clean (110) surface of tungsten, reaction HfCp(NMe2)3 → Hf(C5H5)(NMe2)2* + NMe2* (HfCp(NMe2)3 = (cyclopentadienyl)tris(dimethylamido)hafnium) at a full inhibitor layer of diethyl sulfide (bound by Et2S → C2H5S* + C2H5*; 2.7 per nm²), in-plane cell area 1.48 nm² / optB88-vdW//r²SCAN+rVV10 (remark: not checked against measurements; a product has no bond to the surface, and might desorb; the inhibitors move aside, over an unknown barrier) / reaction energy (from the separated reactants to the adsorbed products): 1.13 eV
amorphous In-Ga-Zn-O (In:Ga:Zn = 2:1:1), O atom (bonded to 2 In and 1 Zn; to 2 In and 2 Zn without the defect; 3.06 Å from the defect) at interstitial H (charge -1; as a hydroxyl; nearest metals In at 2.5 Å, Zn at 2.6 Å, Ga at 2.6 Å, In at 2.6 Å and In at 3.0 Å) / LAK on r²SCAN geometries (remark: such values missed their lab check; a learned potential made the glass; it may ionize in a larger cell; metals trap two of the electrons, and in HSE06 such forms are almost never as stable as charge +1; includes a lasting rearrangement of the glass) / quadrupole coupling C_Q of ¹⁷O: 3.97 MHz
wz-AlN:Zn,Ge with 25% Zn and 25% Ge as percentages of all cation sites, zero stress, one Al₂₄Zn₁₂Ge₁₂N₄₈ special quasirandom structure (SQS) / r²SCAN+rVV10 (remark: this method missed its lab check) / optical permittivity perpendicular to c: 4.97 / optical permittivity along c: 5.16
ordered Sc₀.₁₂₅Al₀.₈₇₅N in Cm, Ruᵢ center, ordered phase of the alloy / DD-RSH-CAM (remark: a lower state may be missing; a charge may not be stable; the carriers may be the host's own; this method missed its lab check) / highest stable charge: 4 e